amorphous In-Ga-Zn-O (In:Ga:Zn = 4:1:1), O atom (bonded to 3 In and 1 Ga; 3.18 Å from the defect) at interstitial H (charge -1; as H on metal; nearest metals Zn at 1.6 Å, In at 2.4 Å, Ga at 2.9 Å, In at 3.0 Å and In at 3.0 Å)
functional: LAK on r²SCAN geometries
remark: such values missed their lab check; a learned potential made the glass; usually not the lowest form at this charge
¹⁷O NMR quadrupolar coupling parameter C_Q: 2.34 MHz

amorphous In-Ga-Zn-O (In:Ga:Zn = 2:1:2), O atom (bonded to 2 In, 1 Ga and 1 Zn; 3.25 Å from the defect) at an O vacancy holding two H (charge +2; as one H on metal and a hydroxyl; the missing O was bonded to 3 In and 1 Zn; nearest metals Zn at 1.9 Å, In at 2.1 Å, In at 2.2 Å, Ga at 3.7 Å and In at 3.8 Å)
functional: LAK on r²SCAN geometries
remark: such values missed their lab check; a learned potential made the glass; the sign means little, as η is near 1
¹⁷O NMR quadrupolar coupling parameter C_Q: -2.61 MHz